CoPt₂NiSi₂ in R3m by DFT-PBEsol -> density of states within about 0.2 eV of the Fermi level 0.668 states/eV per atom
palladium(II) sulfide in P6₃/mmc by DFT-PBEsol -> density of states within about 0.2 eV of the Fermi level 0.508 states/eV per atom, mean Fermi velocity 3.693 10⁵ m/s
β-tin-type indium(III) antimonide, -0.8% biaxial strain in the (001) plane by DFT-PBEsol -> density of states within about 0.2 eV of the Fermi level 0.400 states/eV per atom, mean Fermi velocity 12.01 10⁵ m/s, mean in-plane stress, positive in tension -1.155 GPa
CuZr in Cm, -3% biaxial strain in the (010) plane by DFT-PBE -> density of states within about 0.2 eV of the Fermi level 1.073 states/eV per atom, energy relative to the unstrained cell 17.96 meV/atom, mean in-plane stress, positive in tension -5.628 GPa
CaAgGaSb₂ in P3m1, -0.5% biaxial strain in the (10-10) plane by DFT-PBEsol -> density of states within about 0.2 eV of the Fermi level 0.287 states/eV per atom, energy relative to the unstrained cell 0.183 meV/atom, mean in-plane stress, positive in tension -0.225 GPa
MgCu₃ in Cmmm by AM05 -> density of states within about 0.2 eV of the Fermi level 0.307 states/eV per atom, mean Fermi velocity 9.222 10⁵ m/s
TiSi in Cmmm, +0.8% uniaxial strain along [001] by LDA (VWN) -> density of states within about 0.2 eV of the Fermi level 0.563 states/eV per atom
B2 cobalt monoaluminide, at 6 GPa by DFT-r2SCAN -> density of states within about 0.2 eV of the Fermi level 0.327 states/eV per atom
HgAlO₂ in R-3m by DFT-PBE -> density of states within about 0.2 eV of the Fermi level 0.376 states/eV per atom, mean Fermi velocity 3.580 10⁵ m/s
ordered Ta₀.₅Nb₀.₅ in P4/nmm by DFT-PBEsol -> density of states within about 0.2 eV of the Fermi level 1.474 states/eV per atom
Cr3Ga in Pm-3n by DFT-PBEsol -> density of states within about 0.2 eV of the Fermi level 0.656 states/eV per atom
TiTaNbN3 in P3m1 by SCAN -> density of states within about 0.2 eV of the Fermi level 0.416 states/eV per atom